DFT results

[Ce(H3SiO4)2(H2O)6]²⁺(aq), dodecahedral, singlet, ligand bound by 2 O, protonated at O ×6; ligand, in any protonation state: silicate; ωB97M-V/SMD//B3LYP-D4 with no outer waters; intrinsic atomic orbital charge on Ce: 1.41 e; mean intrinsic atomic orbital charge per H3SiO4 ligand: -0.31 e; mean intrinsic atomic orbital charge per water ligand: 0.20 e; intrinsic atomic orbital charge on the most positive H: 0.435 e
aqueous [Ce(C4H4O5)(H2O)6]⁺, tricapped trigonal prismatic, doublet, ligand bound by 1 alcohol OH and 2 carboxyl O, protonated at coordinated alcohol O; ligand, in any protonation state: L-malate; ωB97M-V/SMD//B3LYP-D4 with no outer waters; intrinsic atomic orbital charge on Ce: 1.41 e; intrinsic atomic orbital charge on the L-malate ligand: -1.30 e; mean intrinsic atomic orbital charge per water ligand: 0.15 e; intrinsic atomic orbital charge on the most positive H: 0.427 e; spin population on Ce: 1.01